Task: estimate the DFT (PBEsol) result for Rb3NbSe3Te (R3m).
Answer: mean clamped-ion dielectric constant 4.739, mean long-wavelength refractive index 2.177 and birefringence Δn (ne − no) -0.026

Task: estimate the DFT (r2SCAN) result for ZnCdGa4O8 (C2/m, No. 12) (+1.2% shear, axes [001] and [010]).
Answer: mean nearest-neighbour distance 1.929 Å, shortest bond length from Zn to its first coordination sphere 2.064 Å and longest Zn–neighbour distance in the first coordination sphere 2.161 Å

Q: What does hybrid DFT (HSE06) give for TaMo5 (P-3m1) (remark: without LO-TO splitting)?
A: The highest optical phonon frequency at Γ is 245 cm-1.

Task: estimate the DFT (r2SCAN) result for RbLiWO4 (I-4).
Answer: electron effective mass m* 0.72 m_0

Q: What does vdW-DF3-opt2 give for Ta2WSnS8 (P3m1, No. 156)?
A: The ΔHf is -0.86 eV/atom.

Task: estimate the DFT (LDA) result for AgCd2GaTe4 (Pmn21, No. 31) (remark: doubtful: it includes the strain energy of another functional's geometry).
Answer: ΔHf -0.25 eV/atom

Task: estimate the MACE-MPA-0 (machine-learned potential) result for MgIn3O (Pm-3m, No. 221) (at the lattice parameters of MgY3O) (remark: without LO-TO splitting).
Answer: highest optical phonon frequency at Γ 123 cm-1

Task: estimate the hybrid DFT (HSE06) result for Ti3Li (P4/mmm).
Answer: calculated Eg 0.00 eV

Q: What does DFT (r2SCAN) give for Cs2LiAlCl6 (Fm-3m, No. 225) (ε_biax = +0.75% in the (111) plane)?
A: The mean atomic volume is 26.0 Å3/atom.

Task: estimate the PET-OMat-S (machine-learned potential) result for ZrPd5As (P4/mmm).
Answer: frequency of the lowest Γ-point optical mode (negative values denote imaginary frequencies) 98.30 cm-1

Task: estimate the DFT (r2SCAN) result for nitinol (Pmma, No. 51) (at the lattice parameters of TiPd) (remark: without LO-TO splitting).
Answer: highest optical phonon frequency at Γ 189 cm-1

Task: estimate the HISS result for Ca3NbO4 (P2/c, No. 13).
Answer: N(E) within ~0.4 eV of EF 0.097 states/eV per atom